DFT results

Q: What does PBEsol give for Y2IrNi (space group #38) (remark: without LO-TO splitting)?
A: The highest phonon wavenumber at q = 0 (without LO–TO splitting) is 184 cm^-1.

Task: estimate the PBEsol result for a (110)-oriented surface of monoclinic GdNbO4 (slab thickness = 14.4 Å).
Answer: IP 5.24 eV